DFT results

| Compound | Space group | Case | Method | Remark | Valence band maximum below the vacuum level [eV] |
|---|---|---|---|---|---|
| (112) tetragonal Cl7Mn2Rb3 surface | #139 | terminated by half a plane of Cl, with Cl, Rb, half a plane of Cl and Mn beneath, from the bulk band edges | r2SCAN+U+rVV10 | - | 7.02 |
| Sc7Cl12 | R3 | (10-10) surface, ending in Cl over Cl, Cl (out of ScCl), Sc, Cl, Sc, Cl, Cl, Sc and Sc, from the bulk band edges | r2SCAN | - | 4.34 |
| CaCrP2O7 | P-1 | (100) surface, ending in O over O, from the bulk band edges | HSE06 | - | 6.66 |
| Mg4VO5 | I4/m | (310) surface, ending in Mg4VO5 over Mg4VO5, from the bulk band edges | r2SCAN+U | - | 2.40 |
| KAlSiO4 | P31c | (11-20) surface, ending in O over O and KAlSiO, from the bulk band edges | r2SCAN | - | 7.54 |
| Sr2Si5N8 | Pmn21 | (100) surface, ending in half a plane of Si2N4 over Sr2Si3N4, from the bulk band edges | HSE06 | - | 6.10 |
| orthorhombic lithium dihydrogen arsenate (LiH2AsO4) | #33 | (010) facet, Li-terminated, with 2 O beneath, from the bulk band edges | HSE06 | - | 8.89 |
| Sr2CoN2 | I4/mmm | (001) surface, ending in Sr over N, from the bulk band edges | HSE06 | - | 2.87 |
| tetragonal yttrium vanadate (YVO4) | #141 | (100) facet, O-terminated, with YVO2 beneath, from the bulk band edges | r2SCAN | - | 7.94 |
| (1-10) triclinic C20H26O16Zn2 surface | #2 | terminated by HO (out of CH3O2), with H3O beneath, from the bulk band edges | r2SCAN+rVV10 | - | 5.77 |
| (100) cubic double perovskite barium zinc tungstate surface | - | terminated by half a plane of Ba, with O beneath, from the bulk band edges | r2SCAN | - | 3.93 |
| (101) tetragonal CaF8SrZn2 surface | #82 | CaF-terminated, with F beneath, from the bulk band edges | r2SCAN | - | 7.36 |
| MgGa2TeSe3 | P1 | (001) surface, ending in half a plane of Ga over Te, from the bulk band edges | HSE06 | - | 5.93 |
| (110) orthorhombic In2P6Sr5 surface | #55 | terminated by half a plane of Sr, with P beneath, from the bulk band edges | r2SCAN+rVV10 | - | 2.71 |
| TcP3 | Pnma | (100) surface, ending in P over Tc, from the bulk band edges | r2SCAN | - | 5.14 |
| (010) double perovskite O6SbSr2Tm surface | - | O-terminated, with O and SrO beneath, from the bulk band edges | HSE06 | 4f levels left out | 7.45 |